First-principles data

According to PBEsol, a P monomer on Ru(10-10) has a distance to the nearest Ru atom (at its lowest site) of 2.35 Å, a height above the clean surface's outermost atom (at its lowest site) of 1.23 Å, a Bader charge (at its lowest site) of -0.19 e and a magnitude of its Hirshfeld spin moment (at its lowest site) of 0.00 μB.